DFT results

According to DFT-r2SCAN, Sr,Ta-codoped polar orthorhombic HfO2 (Pca2₁) with 3.12% Sr and 6.25% Ta on the cation sites (0 GPa, one Hf29Ta2SrO64 quasirandom supercell, spatially uniform +P to −P switching, cross-plane oxygen motion through Pbcm) (remark: the same calculation in r2SCAN+rVV10 missed its lab check; real films switch at far lower fields) has an Ec,int from the path's maximum slope, forward direction of 18.9 MV/cm and a backward-switching intrinsic Ec, from the steepest gradient of the energy–polarization path of 20.0 MV/cm.

According to HSE06 on r²SCAN geometries, an O atom (bonded to 1 In and 2 Zn; 3.57 Å from the defect) at an O vacancy (charge 0; the missing O was bonded to 2 In and 2 Zn; nearest metals In at 1.8 Å, Zn at 1.8 Å, Zn at 2.5 Å, In at 2.7 Å and Zn at 3.1 Å) in amorphous indium-zinc oxide (1:2 In:Zn) (remark: such values missed their lab check; a learned potential made the glass) has a ¹⁷O NMR quadrupolar coupling parameter C_Q of 3.23 MHz.